DFT results

## bixbyite diindium trioxide (Ia-3), Li substitutional on In, charge -1, spin 1/2, on the In site with 6 O at a mean 2.19 Å, about C1 symmetry, nucleus: In with 6 O at 2.13 to 2.26 Å, 2.26 Å from the atom with the most spin
PBEsol on HSE06 geometries results
remark: this charge is never the stable one; the isotropic part lacks core polarization
¹¹⁵In isotropic hyperfine constant: -74.7 MHz
b(¹¹⁵In) (A∥ = a + 2b): -2.24 MHz